When GaP doped with Mg to 1×10¹³ cm⁻³ at a strain of +0.44% is calculated with effective-mass theory with HSE06 parameters and dopant level, the impurity ionization energy is 45.2 meV. When Si with 1×10¹⁶ cm⁻³ Ga at +0.35% strain is calculated with effective-mass theory with HSE06 parameters and dopant level, the impurity ionization energy is 45.7 meV.